{"compound": "B1 In1 P2", "space_group": "R3m", "system": "(112̄0)-oriented surface, 3.7 Å thin film", "method": "rev-vdW-DF2", "EA [eV]": 4.3}
{"compound": "As1 In3 P2", "space_group": "Imm2", "system": "(010)-oriented surface, 12.6 Å thin film", "method": "HSE06@PBE", "EA [eV]": 4.1}